Calculated properties

At the r2SCAN on HSE06 geometries level, the B_Al–Ge_Al complex in AlN (charge 0, spin 1/2, about C1 symmetry, nucleus: N with 1 B at 1.58 Å, 2 Al at 1.93 to 1.95 Å and 1 Ge at 2.08 Å, 2.08 Å from the atom with the most spin) (remark: this charge is never the stable one) shows a C_Q(¹⁴N) of -1.19 MHz and a net spin within the atom's Voronoi cell of 0.215 electrons.